Calculated properties

According to r2SCAN+rVV10, a bilayer of H-WSTe (Te-W-S from the bottom) on MoSe2 with its upper layer shifted 5/12 of the cell's long diagonal from AbA AbA stacking (sites lettered from the bottom, anions in capitals, strained to a common lattice, AbA BcB is at 1/3) (remark: not checked against measurements) has a ΔE relative to AbA BcB stacking of 6.30 meV per unit cell, an interlayer distance between facing atomic planes of 3.553 Å and an electrostatic potential offset between vacuum plateaus (top minus bottom) of -1349.7 mV.

According to LDA, a parallel bilayer of H-MoTe2 midway between AbA BcB and AbA CaC stacking (ε_xx = ε_yy = +1%, atomic planes listed from the bottom, A/B/C for anions and a/b/c for cations) (remark: not checked against measurements) has a ΔE relative to AbA BcB stacking of 28.21 meV per unit cell and an interlayer distance between facing atomic planes of 3.488 Å.

At the optB86b-vdW level, a bilayer of WSSe (S-W-Se from the bottom) on MoSSe (Se-Mo-S from the bottom) in AbA AbA stacking (sites lettered from the bottom, anions in capitals, strained to a common lattice) (remark: not checked against measurements; sensitive to the choice of valence shells) shows a ΔE relative to AbA BcB stacking of 73.44 meV per unit cell and an interlayer distance between facing atomic planes of 3.632 Å.

According to optB86b-vdW, a bilayer of H-MoSTe (S-Mo-Te from the bottom) on MoSe2 in AbA AbA stacking (bottom-up stacking notation, uppercase anions, strained into a commensurate 1×1 cell) (remark: not checked against measurements; sensitive to the choice of valence shells) has a ΔE relative to AbA BcB stacking of 85.57 meV per unit cell and an interlayer distance between facing atomic planes of 3.682 Å.